At the one-shot HSE06 on r2SCAN+rVV10 orbitals and geometries level, a t-ZrO2 (001) slab in vacuum (P42/nmc, 6 cation layers) (indexed with a = 3.6 Å, b = 3.6 Å, c = 5.2 Å, coverage of 1 NH3 per 26 Å² on each surface) (remark: not checked against measurements; the film left that phase as it relaxed, and what it became depends on the search) shows a surface excess energy per unit area relative to the parent crystal and gaseous NH3 at 0 K, averaged over both sides of 0.719 J/m², a relative energy (references: bulk monoclinic P21/c and free NH3, 0 K) of 290.0 meV per cation and an adsorption energy per NH3 relative to the bare film (negative if favorable) of -0.887 eV. According to HSE06 on r2SCAN+rVV10 geometries, a free-standing (001) film of 6 cation layers cut from tetragonal (P42/nmc) Hf0.5Zr0.5O2 (indexed on a 3.6 × 3.6 × 5.2 Å cell, Hf and Zr in alternate planes, with 2 × (O replaced by 2 F) on each face per 26 Å² cell) (remark: not checked against measurements; the film left that phase as it relaxed, and what it became depends on the search) has a slab excess energy over the bulk crystal and isolated HF and H2O at 0 K, divided by the combined area of both faces of -1.231 J/m², an energy with respect to the bulk monoclinic (P21/c) phase and isolated HF and H2O molecules at 0 K of -203.9 meV per cation, a reaction energy relative to the bare film per O replaced by 2 F, consuming HF and releasing H2O (negative if favorable) of -2.023 eV and an unsigned vacuum potential jump ΔV_vac between opposite faces of 0.01 eV. According to r2SCAN+rVV10, a free-standing (001) film of 2 cation layers cut from polar orthorhombic (Pca21) HfO2 (polar axis c, bare, faces named by its polarization as cut) (remark: not checked against measurements; the film left that phase as it relaxed, and what it became depends on the search) has a surface excess energy per unit area relative to the parent crystal, averaged over both sides of 1.707 J/m², a relative energy with the bulk monoclinic (P21/c) phase set to zero of 1440.9 meV per cation and a vacuum-level shift on going from the negatively to the positively polarised face of 0.00 eV.